DFT results

C on O's site with added H near the interface of amorphous SiO2 on amorphous InGaZnO4 (2.2 Å into the amorphous InGaZnO4 from interface 2) was studied in HISS (remark: one site in one model; one charge is only metastable; the glass itself may hold the carrier; the passivant doesn't stay bonded at the defect; includes a wider rearrangement of the stack; an unsure charge correction; the same calculation in HSE06 missed its lab check), where its E$_t$ − E$_v$ (+7/+5), a-InGaZnO$_4$ equals 3.93 eV.